Calculated properties

full-Heusler SnFe₂Ti
functional: DFT-r2SCAN
remark: doubtful: two programs disagree under PBEsol
refractive index at a wavelength of 589 nm: 5.271
imaginary part of the refractive index at 589 nm: 3.744
imaginary part of the refractive index at 193 nm: 1.775

Au₈Cs₂Rb₂AsP₃ [C222, no. 21]
functional: DFT-PBEsol
remark: doubtful
refractive index at a wavelength of 589 nm: 2.932

zirconium vanadium nitride ZrVN₂ [P4/mmm, no. 123]
functional: DFT-PBEsol
refractive index at a wavelength of 589 nm: 1.137
refractive index at a wavelength of 193 nm: 2.405
imaginary part of the refractive index at 193 nm: 1.645

C15 Co₂Nb [Fd3̄m, no. 227]
functional: DFT-PBEsol
refractive index at a wavelength of 589 nm: 2.859
refractive index at a wavelength of 193 nm: 0.976

indium gallium antimonide InGa₄Sb₅ [Imm2, no. 44]
functional: DFT-HSE06
remark: doubtful
refractive index at a wavelength of 589 nm: 4.699
imaginary part of the refractive index at 589 nm: 1.334

YCu4AlGa [I-4m2]
functional: mBEEF
remark: doubtful
refractive index at a wavelength of 589 nm: 3.443
imaginary part of the refractive index at 589 nm: 3.346

zinc lead selenide ZnPbSe₂ [P4/mmm, no. 123]
functional: DFT-r2SCAN
remark: doubtful
refractive index at a wavelength of 589 nm: 4.844

intermetallic VMnNiGa [F4̄3m, no. 216]
functional: DFT-PBEsol
remark: doubtful: two programs disagree under PBEsol
refractive index at a wavelength of 589 nm: 5.121
imaginary part of the refractive index at 589 nm: 3.612

post-perovskite calcium iridate
functional: DFT-PBEsol
remark: doubtful
refractive index at a wavelength of 589 nm: 2.580
imaginary part of the refractive index at 589 nm: 0.069
refractive index at a wavelength of 193 nm: 2.096

rubidium cesium gold arsenide RbCsAu₄As₂ [F222, no. 22]
functional: rMGGAC
remark: doubtful
refractive index at a wavelength of 589 nm: 3.485

lithium rhodium selenide LiRhSe₂ [P3̄m1, no. 164], point defect Arᵢ⁰, simulation box of 36 atoms
functional: rVV10
remark: doubtful
refractive index at a wavelength of 589 nm: 3.541
imaginary part of the refractive index at 193 nm: 1.610

barium tantalum niobium oxide Ba₂TaNbO₆ [Fm3̄m, no. 225]
functional: DFT-r2SCAN
remark: doubtful: two programs disagree under PBEsol
refractive index at a wavelength of 589 nm: 0.593
imaginary part of the refractive index at 589 nm: 0.533
imaginary part of the refractive index at 193 nm: 1.270

platinum gold boride PtAuB₂ [F222, no. 22]
functional: DFT-r2SCAN
refractive index at a wavelength of 589 nm: 1.971
imaginary part of the refractive index at 193 nm: 1.815

intermetallic InAg₆Al [P4/mmm, no. 123]
functional: TPSS
remark: doubtful
refractive index at a wavelength of 589 nm: 1.083